DFT results

Formula	System	Theory	Remark	²H quadrupolar coupling constant (C_Q) [MHz]	EFG asymmetry parameter η
non-crystalline InGaZnO<sub>4</sub>	H atom (neighbours Ga at 1.69 Å (which has 3 O), Zn at 1.74 Å (3 O); nearest O at 2.56 and 2.65 Å) at interstitial H (charge -1; as H on metal; nearest metals Ga at 1.7 Å, Zn at 1.7 Å, Ga at 3.0 Å, In at 3.3 Å and Ga at 3.4 Å)	r2SCAN meta-GGA	such values missed their lab check, which had only other elements; a learned potential made the glass; the structure isn't a minimum in HSE06; usually not the lowest form at this charge	0.060	0.39
a-GaZnO (Ga:Zn = 2:1)	H atom (neighbours Ga at 1.57 Å (which has 3 O), Zn at 1.88 Å (4 O); nearest O at 2.61 and 2.62 Å) at an O vacancy holding one H (charge +1; as H on metal; the missing O was bonded to 2 Ga and 1 Zn; nearest metals Ga at 1.8 Å, Zn at 2.0 Å, Ga at 2.5 Å, Zn at 3.1 Å and Ga at 3.3 Å)	r2SCAN meta-GGA	such values missed their lab check, which had only other elements; a learned potential made the glass	0.095	0.04
non-crystalline Ga<sub>2</sub>O<sub>3</sub>	H atom (of a hydroxyl; nearest O at 0.969 and 2.38 Å; its O has Ga at 1.85 Å (which has 4 O), Ga at 1.94 Å (5 O)) at interstitial H (charge -1; as a hydroxyl; nearest metals Ga at 2.4 Å, Ga at 2.4 Å, Ga at 2.8 Å, Ga at 3.0 Å and Ga at 3.3 Å)	LAK on r2SCAN geometries	such values missed their lab check, which had only other elements; a learned potential made the glass; metals trap two of the electrons, and in HSE06 such forms are almost never as stable as charge +1; includes a lasting rearrangement of the glass	0.286	0.08
amorphous In-Ga-Zn-O (In:Ga:Zn = 1:1:4)	H atom (neighbours Ga at 1.53 Å (which has 3 O), In at 2.32 Å (5 O); nearest O at 2.09 and 2.52 Å) at interstitial H (charge -1; as H on metal; nearest metals Ga at 1.5 Å, In at 2.3 Å, Zn at 2.5 Å, Zn at 2.5 Å and Zn at 3.1 Å)	r2SCAN meta-GGA	such values missed their lab check, which had only other elements; a learned potential made the glass; usually not the lowest form at this charge; includes a lasting rearrangement of the glass	0.082	0.15
amorphous In-Ga-Zn oxide (In:Ga:Zn = 10:1:1)	H atom (of a hydroxyl; nearest O at 0.974 and 2.40 Å; its O has In at 2.24 Å (which has 5 O), In at 2.29 Å (6 O), In at 2.34 Å (6 O)) at interstitial H (charge +1; as a hydroxyl; nearest metals In at 2.6 Å, In at 2.7 Å, In at 2.8 Å, Ga at 3.0 Å and In at 3.2 Å)	LAK on r2SCAN geometries	such values missed their lab check, which had only other elements; a learned potential made the glass	0.279	0.04
amorphous In-Ga-Zn oxide (In:Ga:Zn = 3:1:1)	H atom (of a hydroxyl; nearest O at 0.969 and 2.37 Å; its O has In at 2.14 Å (which has 6 O), In at 2.34 Å (6 O), In at 2.43 Å (5 O)) at interstitial H (charge +1; as a hydroxyl; nearest metals In at 2.5 Å, In at 2.8 Å, In at 2.9 Å, In at 3.1 Å and In at 3.1 Å)	HSE06 on r2SCAN geometries	such values missed their lab check, which had only other elements; a learned potential made the glass	0.293	0.04
amorphous In-Ga-Zn-O (In:Ga:Zn = 4:2:3)	H atom (neighbours In at 1.73 Å (which has 3 O), In at 2.26 Å (5 O); nearest O at 2.44 and 3.11 Å) at an O vacancy holding two H (charge 0; as two H on metals; the missing O was bonded to 4 In; nearest metals In at 2.1 Å, In at 2.2 Å, In at 2.6 Å, In at 2.6 Å and In at 3.3 Å)	HSE06 on r2SCAN geometries	such values missed their lab check, which had only other elements; a learned potential made the glass	0.064	0.16
a-InGaO (In:Ga = 3:1)	H atom (of a hydroxyl; nearest O at 0.970 and 2.37 Å; its O has Ga at 1.92 Å (which has 3 O), In at 2.32 Å (6 O), In at 2.34 Å (6 O)) at an O vacancy holding two H (charge +2; as one H on metal and a hydroxyl; the missing O was bonded to 2 In and 2 Ga; nearest metals Ga at 2.0 Å, In at 2.2 Å, Ga at 2.2 Å, In at 2.7 Å and Ga at 3.4 Å)	r2SCAN meta-GGA	such values missed their lab check, which had only other elements; a learned potential made the glass	0.288	0.04
a-GaZnO (Ga:Zn = 1:1)	H atom (of a hydroxyl; nearest O at 0.973 and 1.93 Å; its O has Zn at 1.97 Å (which has 4 O), Zn at 1.98 Å (4 O), Zn at 2.26 Å (4 O)) at interstitial H (charge -1; as a hydroxyl; nearest metals Zn at 2.5 Å, Ga at 2.6 Å, Zn at 2.6 Å, Zn at 2.6 Å and Zn at 2.6 Å)	LAK on r2SCAN geometries	such values missed their lab check, which had only other elements; a learned potential made the glass; it may ionize in a larger cell; metals trap two of the electrons, and in HSE06 such forms are almost never as stable as charge +1; includes a lasting rearrangement of the glass	0.266	0.03
non-crystalline In<sub>2</sub>O<sub>3</sub>	H atom (of a hydroxyl; nearest O at 0.982 and 1.92 Å; its O has In at 2.09 Å (which has 5 O), In at 2.40 Å (4 O), In at 2.49 Å (6 O)) at interstitial H (charge -1; as a hydroxyl; nearest metals In at 2.7 Å, In at 2.8 Å, In at 2.9 Å, In at 3.0 Å and In at 3.1 Å)	r2SCAN meta-GGA	such values missed their lab check, which had only other elements; a learned potential made the glass; it may ionize in a larger cell; metals trap two of the electrons, and in HSE06 such forms are almost never as stable as charge +1	0.247	0.02
a-InGaO (In:Ga = 1:1)	H atom (of a hydroxyl; nearest O at 0.980 and 2.03 Å; its O has In at 2.17 Å (which has 5 O), In at 2.34 Å (6 O), In at 2.59 Å (7 O)) at interstitial H (charge +1; as a hydroxyl; nearest metals In at 2.7 Å, In at 2.7 Å, In at 2.9 Å, Ga at 2.9 Å and In at 3.0 Å)	LAK on r2SCAN geometries	such values missed their lab check, which had only other elements; a learned potential made the glass	0.251	0.05
amorphous In-Ga-Zn-O (In:Ga:Zn = 5:1:6)	H atom (neighbours In at 2.13 Å (which has 5 O), In at 2.17 Å (4 O), In at 2.17 Å (5 O); nearest O at 2.55 and 2.56 Å) at interstitial H (charge -1; as H on metal; nearest metals In at 2.1 Å, In at 2.2 Å, In at 2.2 Å, In at 2.9 Å and Zn at 2.9 Å)	LAK on r2SCAN geometries	such values missed their lab check, which had only other elements; a learned potential made the glass; usually not the lowest form at this charge	-0.015	0.25
a-InZnO (In:Zn = 1:1)	H atom (neighbours In at 1.90 Å (which has 5 O), In at 2.04 Å (4 O), In at 2.27 Å (5 O); nearest O at 2.54 and 2.72 Å) at an O vacancy holding two H (charge 0; as two H on metals; the missing O was bonded to 4 In; nearest metals In at 2.1 Å, In at 2.1 Å, In at 2.3 Å, In at 2.5 Å and In at 3.5 Å)	HSE06 on r2SCAN geometries	such values missed their lab check, which had only other elements; a learned potential made the glass; includes a lasting rearrangement of the glass	0.049	0.49
amorphous In-Ga-Zn oxide (In:Ga:Zn = 2:2:1)	H atom (of a hydroxyl; nearest O at 0.988 and 1.91 Å; its O has Ga at 1.99 Å (which has 4 O), In at 2.24 Å (6 O), In at 2.25 Å (6 O)) at interstitial H (charge +1; as a hydroxyl; nearest metals In at 2.6 Å, Ga at 2.6 Å, In at 2.7 Å, Ga at 2.7 Å and Ga at 3.0 Å)	HSE06 on r2SCAN geometries	such values missed their lab check, which had only other elements; a learned potential made the glass	0.232	0.05
amorphous In-Ga-Zn oxide (In:Ga:Zn = 4:1:1)	H atom (neighbours In at 1.80 Å (which has 4 O), In at 2.36 Å (5 O); nearest O at 2.52 and 2.80 Å) at an O vacancy holding one H (charge +1; as H on metal; the missing O was bonded to 2 In, 1 Ga and 1 Zn; nearest metals In at 2.1 Å, Ga at 2.1 Å, In at 2.2 Å, Zn at 2.4 Å and Zn at 3.4 Å)	r2SCAN meta-GGA	such values missed their lab check, which had only other elements; a learned potential made the glass	0.049	0.11
amorphous In-Ga-Zn-O (In:Ga:Zn = 3:1:2)	H atom (of a hydroxyl; nearest O at 0.998 and 1.67 Å; its O has Zn at 1.97 Å (which has 5 O), In at 2.31 Å (5 O), In at 2.34 Å (5 O)) at interstitial H (charge +1; as a hydroxyl; nearest metals Zn at 2.3 Å, Zn at 2.3 Å, In at 2.6 Å, In at 2.9 Å and In at 3.0 Å)	r2SCAN meta-GGA	such values missed their lab check, which had only other elements; a learned potential made the glass	0.199	0.09
amorphous In-Zn oxide (In:Zn = 1:2)	H atom (of a hydroxyl; nearest O at 1.010 and 1.58 Å; its O has Zn at 2.02 Å (which has 4 O), In at 2.16 Å (5 O), In at 2.34 Å (6 O)) at interstitial H (charge +1; as a hydroxyl; nearest metals Zn at 2.4 Å, Zn at 2.6 Å, Zn at 2.6 Å, In at 2.7 Å and In at 2.8 Å)	HSE06 on r2SCAN geometries	such values missed their lab check, which had only other elements; a learned potential made the glass	0.170	0.07
a-InGaO (In:Ga = 1:5)	H atom (neighbours Ga at 1.62 Å (which has 4 O); nearest O at 2.63 and 2.84 Å) at an O vacancy holding one H (charge +1; as H on metal; the missing O was bonded to 1 In and 2 Ga; nearest metals Ga at 1.8 Å, In at 2.2 Å, Ga at 2.3 Å, Ga at 3.4 Å and Ga at 3.7 Å)	r2SCAN meta-GGA	such values missed their lab check, which had only other elements; a learned potential made the glass	0.063	0.13
amorphous In-Ga-Zn oxide (In:Ga:Zn = 1:3:2)	H atom (of a hydroxyl; nearest O at 0.969 and 2.21 Å; its O has Ga at 1.87 Å (which has 5 O)) at interstitial H (charge -1; as a hydroxyl; nearest metals Ga at 2.4 Å, Zn at 2.6 Å, In at 3.0 Å, Ga at 3.1 Å and Zn at 3.3 Å)	LAK on r2SCAN geometries	such values missed their lab check, which had only other elements; a learned potential made the glass; metals trap two of the electrons, and in HSE06 such forms are almost never as stable as charge +1; includes a lasting rearrangement of the glass	0.289	0.09
a-InZnO (In:Zn = 1:5)	H atom (of a hydroxyl; nearest O at 1.008 and 1.61 Å; its O has Zn at 2.00 Å (which has 3 O), Zn at 2.03 Å (4 O), Zn at 2.08 Å (5 O)) at interstitial H (charge -1; as a hydroxyl; nearest metals Zn at 2.3 Å, Zn at 2.3 Å, Zn at 2.6 Å, Zn at 2.7 Å and Zn at 2.9 Å)	r2SCAN meta-GGA	such values missed their lab check, which had only other elements; a learned potential made the glass; it may ionize in a larger cell; metals trap two of the electrons, and in HSE06 such forms are almost never as stable as charge +1	0.179	0.08
amorphous In-Ga-Zn-O (In:Ga:Zn = 2:1:1)	H atom (of a hydroxyl; nearest O at 0.974 and 2.52 Å; its O has Ga at 1.93 Å (which has 4 O), Zn at 2.01 Å (5 O), In at 2.30 Å (6 O)) at interstitial H (charge -1; as a hydroxyl; nearest metals Ga at 2.3 Å, Zn at 2.5 Å, In at 2.7 Å, In at 2.8 Å and Zn at 2.8 Å)	LAK on r2SCAN geometries	such values missed their lab check, which had only other elements; a learned potential made the glass; it may ionize in a larger cell; metals trap two of the electrons, and in HSE06 such forms are almost never as stable as charge +1; includes a lasting rearrangement of the glass	0.276	0.04
amorphous In-Zn oxide (In:Zn = 2:1)	H atom (of a hydroxyl; nearest O at 0.996 and 1.73 Å; its O has Zn at 2.05 Å (which has 4 O), In at 2.21 Å (6 O), Zn at 2.30 Å (5 O)) at interstitial H (charge +1; as a hydroxyl; nearest metals Zn at 2.4 Å, In at 2.7 Å, In at 2.7 Å, Zn at 2.8 Å and In at 2.9 Å)	r2SCAN meta-GGA	such values missed their lab check, which had only other elements; a learned potential made the glass; includes a lasting rearrangement of the glass	0.204	0.02
amorphous In-Ga-Zn-O (In:Ga:Zn = 2:3:1)	H atom (of a hydroxyl; nearest O at 0.985 and 1.66 Å; its O has Zn at 2.02 Å (which has 5 O), In at 2.29 Å (5 O), In at 2.34 Å (4 O)) at interstitial H (charge -1; as a hydroxyl; nearest metals Zn at 2.4 Å, In at 2.5 Å, In at 2.5 Å, In at 2.6 Å and In at 2.9 Å)	LAK on r2SCAN geometries	such values missed their lab check, which had only other elements; a learned potential made the glass; metals trap two of the electrons, and in HSE06 such forms are almost never as stable as charge +1; includes a lasting rearrangement of the glass	0.220	0.01
amorphous In-Ga-Zn-O (In:Ga:Zn = 1:1:2)	H atom (of a hydroxyl; nearest O at 1.012 and 1.61 Å; its O has Ga at 1.87 Å (which has 4 O), Zn at 1.93 Å (4 O)) at interstitial H (charge +1; as a hydroxyl; nearest metals Zn at 2.3 Å, Ga at 2.4 Å, Ga at 2.7 Å, Zn at 2.9 Å and Zn at 3.1 Å)	LAK on r2SCAN geometries	such values missed their lab check, which had only other elements; a learned potential made the glass; includes a lasting rearrangement of the glass	0.165	0.10